Computed values

[r²SCAN] tetragonal CaFeAsF, at 300 K: 50% thermal conductivity accumulation frequency = 73 cm^-1, 90% thermal conductivity accumulation frequency = 227 cm^-1
[r²SCAN] BaSn₃O₄ [P-62c]: nearest-neighbour bond length d(Sn–O) = 2.07 Å, nearest-neighbour bond length d(Ba–O) = 2.84 Å
[r2SCAN+rVV10 and r2SCAN] Ag₂CdSiTe₂Se₂ [Fmm2] (remark: signs depend on the cell's orientation): d15 = -9.3 pC/N, d24 = 9.1 pC/N, d31 = -3.9 pC/N, d32 = 2.9 pC/N, d33 = 0.4 pC/N
[r2SCAN+U] KCrV₂O₇ [P2/c], at 300 K: lattice thermal conductivity (k_L) = 4.0 W/(m·K), isotopically pure lattice thermal conductivity = 4.0 W/(m·K), lattice thermal conductivity at a crystallite size of 100 nm = 3.2 W/(m·K), lattice component of thermal diffusivity = 1.6 mm²/s, constant-volume heat capacity = 2.52 MJ/(m³ K), anharmonic phonon line width in % of frequency (heat-capacity-weighted average) = 1.8